Calculated properties

PdNiSi2 in P21/m / DFT (LDA) / density of states within about 0.2 eV of the Fermi energy: 0.326 states/eV per atom
TiNb2N3 in P-3m1, on the lattice of ZrNb2N3 / DFT-PBE / density of states within about 0.2 eV of the Fermi energy: 0.496 states/eV per atom